HSE06 at r2SCAN's lattice predicts that an Al-on-Si substitution paired with a B-on-Si substitution (AlSi–BSi) in 4H-silicon carbide (4H polytype, charge 0, Cs symmetry) (remark: the structure may be metastable in r2SCAN) has an interatomic distance d_B–C from the defect B, averaged over 2 adjacent C atoms of 1.618 angstrom.